Formula & Symmetry & Theory & Static birefringence Δn (IPA) & Index of refraction n(λ → ∞) at the independent-particle level \\
\hline
Na2AuSb & Cmcm, #63 & r²SCAN+rVV10 with independent particles and HSE06's gap, at long wavelengths & 1.684 & 3.77 \\
chalcopyrite CaGeN2 & - & r²SCAN with independent particles and HSE06's gap, at long wavelengths & 0.082 & 2.22 \\
NbOCl2 & Pmn21 & r²SCAN+rVV10 with independent particles and HSE06's gap, at long wavelengths & 0.482 & 2.27 \\
CuGa2Se3I & Cm & r²SCAN+rVV10 with independent particles and HSE06's gap, at long wavelengths & 0.093 & 2.63 \\